First-principles data

1. a 3-atom Ag cluster on 4H-SiC(0001), with one H on each top Si atom, lowest form found, unreacted with the surface: r2SCAN+rVV10 (remark: this method missed its lab check) E_b/n relative to isolated adatoms (positive = attractive) 0.90 eV, single-atom removal energy, referenced to an isolated adatom on the surface 1.03 eV, excess energy per atom relative to the bulk metal 1.90 eV, binding energy per atom relative to free atoms (positive = bound) 1.27 eV
2. a 6-atom Cu cluster on hydroxylated monoclinic HfO2(-111), with 2.3 terminal OH and 2.3 bridging OH per nm², lowest form found, unreacted with the surface: rev-vdW-DF2 (remark: the same calculation in r2SCAN+rVV10 missed its lab check) E_b/n relative to isolated adatoms (positive = attractive) 1.27 eV, single-atom removal energy, referenced to an isolated adatom on the surface 1.54 eV, excess energy per atom relative to the bulk metal 1.26 eV, binding energy per atom relative to free atoms (positive = bound) 2.33 eV, E_4 + E_2 − E_N (adsorbed clusters, N the total number of atoms) 0.25 eV, E_3 + E_3 − E_N (adsorbed clusters, N the total number of atoms) 1.62 eV
3. Ru6/Rh(111), lowest form found, unreacted with the surface: r2SCAN+rVV10 (remark: this method missed its lab check; the slab's magnetism may be an artefact) E_b/n relative to isolated adatoms (positive = attractive) 0.84 eV, single-atom removal energy, referenced to an isolated adatom on the surface 1.34 eV, excess energy per atom relative to the bulk metal 1.24 eV, binding energy per atom relative to free atoms (positive = bound) 5.43 eV, E_4 + E_2 − E_N (adsorbed clusters, N the total number of atoms) 1.71 eV, E_3 + E_3 − E_N (adsorbed clusters, N the total number of atoms) 1.93 eV
4. 6-atom Sn cluster on the bare TiN(100) surface, lowest form found, unreacted with the surface: r2SCAN+rVV10 (remark: this method missed its lab check; a larger cell may hold a lower, longer shape) E_b/n relative to isolated adatoms (positive = attractive) 0.21 eV, single-atom removal energy, referenced to an isolated adatom on the surface 0.30 eV, binding energy per atom relative to free atoms (positive = bound) 3.22 eV, E_4 + E_2 − E_N (adsorbed clusters, N the total number of atoms) 0.03 eV, E_3 + E_3 − E_N (adsorbed clusters, N the total number of atoms) 0.10 eV
5. 5-atom Ni nanocluster on the hydroxylated α-Al₂O₃(0001) surface carrying 15.3 bridging OH per nm², lowest form found, unreacted with the surface: r2SCAN+rVV10 (remark: this method missed its lab check; a much lower form may have been missed) E_b/n relative to isolated adatoms (positive = attractive) 1.50 eV, excess energy per atom relative to the bulk metal 2.14 eV, binding energy per atom relative to free atoms (positive = bound) 2.71 eV, E_3 + E_2 − E_N (adsorbed clusters, N the total number of atoms) 2.80 eV
6. 1T-HfS₂-monolayer-supported Co2 cluster, lowest form found, unreacted with the surface: rev-vdW-DF2 (remark: the same calculation in r2SCAN+rVV10 missed its lab check; rests on an intact structure that is metastable against reacting with the surface) E_b/n relative to isolated adatoms (positive = attractive) -0.15 eV, single-atom removal energy, referenced to an isolated adatom on the surface -0.31 eV, excess energy per atom relative to the bulk metal 1.34 eV, binding energy per atom relative to free atoms (positive = bound) 3.83 eV
7. Rh3/Ta(110), lowest form found, unreacted with the surface: RPBE (remark: the same calculation in r2SCAN+rVV10 missed its lab check) E_b/n relative to isolated adatoms (positive = attractive) -0.09 eV, single-atom removal energy, referenced to an isolated adatom on the surface -0.07 eV, excess energy per atom relative to the bulk metal -1.08 eV, binding energy per atom relative to free atoms (positive = bound) 6.06 eV
8. 5-atom Ru cluster on the bare ZrN(100) surface, lowest form found, unreacted with the surface: RPBE (remark: the same calculation in r2SCAN+rVV10 missed its lab check; the program warned about an electronic state) E_b/n relative to isolated adatoms (positive = attractive) 0.65 eV, single-atom removal energy, referenced to an isolated adatom on the surface 1.54 eV, excess energy per atom relative to the bulk metal 1.34 eV, binding energy per atom relative to free atoms (positive = bound) 4.63 eV, E_3 + E_2 − E_N (adsorbed clusters, N the total number of atoms) 1.51 eV
9. Cu6/Al(111), lowest form found, unreacted with the surface: RPBE (remark: the same calculation in r2SCAN+rVV10 missed its lab check) E_b/n relative to isolated adatoms (positive = attractive) 0.39 eV, single-atom removal energy, referenced to an isolated adatom on the surface 0.53 eV, excess energy per atom relative to the bulk metal 0.20 eV, binding energy per atom relative to free atoms (positive = bound) 2.84 eV, E_4 + E_2 − E_N (adsorbed clusters, N the total number of atoms) 0.71 eV, E_3 + E_3 − E_N (adsorbed clusters, N the total number of atoms) 0.59 eV
10. Ru3/Cu(111), lowest form found, unreacted with the surface: r2SCAN+rVV10 (remark: this method missed its lab check) E_b/n relative to isolated adatoms (positive = attractive) 1.06 eV, single-atom removal energy, referenced to an isolated adatom on the surface 1.83 eV, excess energy per atom relative to the bulk metal 2.15 eV, binding energy per atom relative to free atoms (positive = bound) 4.52 eV
11. Rh cluster with 3 atoms on H-covered Si(110), at one H per top Si atom, lowest form found, including any reaction with the surface: r2SCAN+rVV10 (remark: this method missed its lab check; it reacts with the surface, and a lower structure may well be missing) E_b/n relative to isolated adatoms (positive = attractive) 0.70 eV, excess energy per atom relative to the bulk metal 0.88 eV, binding energy per atom relative to free atoms (positive = bound) 4.91 eV
12. Ir3/Ru(0001), lowest form found, unreacted with the surface: RPBE (remark: the same calculation in r2SCAN+rVV10 missed its lab check) E_b/n relative to isolated adatoms (positive = attractive) 0.29 eV, single-atom removal energy, referenced to an isolated adatom on the surface 0.57 eV, excess energy per atom relative to the bulk metal 0.81 eV, binding energy per atom relative to free atoms (positive = bound) 5.72 eV
13. 3-atom bismuth nucleus on the clean distorted cubic TaN(100) surface, lowest form found, unreacted with the surface: RPBE (remark: the same calculation in r2SCAN+rVV10 missed its lab check; a soft, vacancy-free slab, unlike the real crystal) E_b/n relative to isolated adatoms (positive = attractive) 0.44 eV, single-atom removal energy, referenced to an isolated adatom on the surface 0.68 eV, binding energy per atom relative to free atoms (positive = bound) 2.51 eV
14. 6-atom Mo cluster on the bare TiC(100) surface, lowest form found, unreacted with the surface: RPBE (remark: the same calculation in r2SCAN+rVV10 missed its lab check) E_b/n relative to isolated adatoms (positive = attractive) 1.16 eV, single-atom removal energy, referenced to an isolated adatom on the surface 1.62 eV, excess energy per atom relative to the bulk metal 1.33 eV, binding energy per atom relative to free atoms (positive = bound) 4.32 eV, E_4 + E_2 − E_N (adsorbed clusters, N the total number of atoms) 1.53 eV
15. W6/Ag(111), lowest form found, unreacted with the surface: RPBE (remark: the same calculation in r2SCAN+rVV10 missed its lab check; rests on an intact structure that is metastable against reacting with the surface) E_b/n relative to isolated adatoms (positive = attractive) 3.18 eV, single-atom removal energy, referenced to an isolated adatom on the surface 3.84 eV, excess energy per atom relative to the bulk metal 2.62 eV, binding energy per atom relative to free atoms (positive = bound) 5.03 eV, E_4 + E_2 − E_N (adsorbed clusters, N the total number of atoms) 4.56 eV, E_3 + E_3 − E_N (adsorbed clusters, N the total number of atoms) 3.96 eV
16. copper cluster (n = 6) on a graphene support, lowest form found, unreacted with the surface: r2SCAN+rVV10 (remark: this method missed its lab check) E_b/n relative to isolated adatoms (positive = attractive) 1.67 eV, single-atom removal energy, referenced to an isolated adatom on the surface 2.37 eV, excess energy per atom relative to the bulk metal 1.84 eV, binding energy per atom relative to free atoms (positive = bound) 2.30 eV, E_4 + E_2 − E_N (adsorbed clusters, N the total number of atoms) 2.38 eV, E_3 + E_3 − E_N (adsorbed clusters, N the total number of atoms) 2.62 eV
17. W_4 on single-layer MoS₂, lowest form found, unreacted with the surface: rev-vdW-DF2 (remark: the same calculation in r2SCAN+rVV10 missed its lab check; rests on an intact structure that is metastable against reacting with the surface) E_b/n relative to isolated adatoms (positive = attractive) 3.01 eV, single-atom removal energy, referenced to an isolated adatom on the surface 5.27 eV, excess energy per atom relative to the bulk metal 3.43 eV, binding energy per atom relative to free atoms (positive = bound) 5.30 eV
18. Ni_4 on single-layer WS₂, lowest form found, unreacted with the surface: rev-vdW-DF2 (remark: the same calculation in r2SCAN+rVV10 missed its lab check) E_b/n relative to isolated adatoms (positive = attractive) 0.12 eV, single-atom removal energy, referenced to an isolated adatom on the surface 0.17 eV, excess energy per atom relative to the bulk metal 1.59 eV, E_2 + E_2 − E_N (adsorbed clusters, N the total number of atoms) 0.31 eV
19. a 3-atom Re cluster on monolayer WSe2, lowest form found, unreacted with the surface: DFT (PBEsol) (remark: the same calculation in r2SCAN+rVV10 missed its lab check; rests on an intact structure that is metastable against reacting with the surface) E_b/n relative to isolated adatoms (positive = attractive) 2.66 eV, single-atom removal energy, referenced to an isolated adatom on the surface 4.13 eV, excess energy per atom relative to the bulk metal 4.61 eV, binding energy per atom relative to free atoms (positive = bound) 4.18 eV
20. Pt2/Mo(110), lowest form found, unreacted with the surface: DFT (PBEsol) (remark: the same calculation in r2SCAN+rVV10 missed its lab check) E_b/n relative to isolated adatoms (positive = attractive) 0.06 eV, single-atom removal energy, referenced to an isolated adatom on the surface 0.12 eV, excess energy per atom relative to the bulk metal -0.54 eV
21. a 3-atom Ru cluster on bare GaN(10-10), lowest form found, unreacted with the surface: rev-vdW-DF2 (remark: the same calculation in r2SCAN+rVV10 missed its lab check; the flat form isn't level) E_b/n relative to isolated adatoms (positive = attractive) 1.15 eV, single-atom removal energy, referenced to an isolated adatom on the surface 0.97 eV, excess energy per atom relative to the bulk metal 2.70 eV, binding energy per atom relative to free atoms (positive = bound) 4.46 eV
22. Al_4 on α-cristobalite SiO₂(101) with 4.9 F/nm², lowest form found, unreacted with the surface: HSE06+D3(BJ)//r2SCAN+rVV10 (remark: the same calculation in r2SCAN+rVV10 missed its lab check; rests on an intact structure that is metastable against reacting with the surface) E_b/n relative to isolated adatoms (positive = attractive) 1.30 eV, binding energy per atom relative to free atoms (positive = bound) 1.66 eV, E_2 + E_2 − E_N (adsorbed clusters, N the total number of atoms) 2.47 eV
23. Ni_3 on bare Ge(100)-p(2×2) with tilted (buckled) dimers, lowest form found, including any reaction with the surface: rev-vdW-DF2 (remark: the same calculation in r2SCAN+rVV10 missed its lab check; an atom lies within the surface; it reacts with the surface, and a lower structure may well be missing) E_b/n relative to isolated adatoms (positive = attractive) 0.30 eV, excess energy per atom relative to the bulk metal 0.42 eV
24. a 5-atom Cu cluster on bare NiAl(110), lowest form found, unreacted with the surface: r2SCAN+rVV10 (remark: this method missed its lab check) E_b/n relative to isolated adatoms (positive = attractive) 0.20 eV, single-atom removal energy, referenced to an isolated adatom on the surface 0.38 eV, excess energy per atom relative to the bulk metal 0.47 eV, binding energy per atom relative to free atoms (positive = bound) 3.66 eV, E_3 + E_2 − E_N (adsorbed clusters, N the total number of atoms) 0.56 eV